DFT results

Pr2Ni2Cd (010) surface in No. 65 / r2SCAN meta-GGA / r2SCAN-calculated fluorine adsorption energy ΔE_F -2.563 eV
Mg2HfTi2N5 in Immm, (105) surface, slab: large / r2SCAN meta-GGA / r2SCAN-calculated fluorine adsorption energy ΔE_F -2.205 eV
ordered BeSnAs0.5P1.5 in No. 5, Li-on-Be substitution / the study of a defect (r2SCAN, against HSE06's band edges) / E_f(defect) at E_F = (E_V + E_C)/2 for the most favorable chemical potentials 0.95 eV
PtSi2 (111) surface in No. 225 / r2SCAN meta-GGA / WF 4.46 eV